Computed values

We ran DFT (r2SCAN) on the Si_Al defect in cubic aluminium antimonide (F-43m, cubic) (relaxed off-site Si, interstitial–vacancy-like configuration, defect charge -1) and found that its d(Si–Sb) for the 3 closest Sb neighboring Si or its starting site is 2.64 Å, its Si–Sb bond-stretching force constant k (3 closest Sb among the neighbours of Si and of its original site) is 5.2 eV/Å², its d(Si–Al) for the nearest Al atom among the neighbours of Si and of its original site is 3.12 Å, its stretching constant k(Si–Al) for the nearest Al among atoms neighboring Si or its starting site is 0.3 eV/Å², its Si–Al distance for the 2nd to 3rd nearest Al atoms among the neighbors of Si and of its initial site is 3.14 Å and its Si–Al stretching force constant for the 2nd to 3rd nearest Al atoms among the neighbors of Si and of its initial site is 0.3 eV/Å².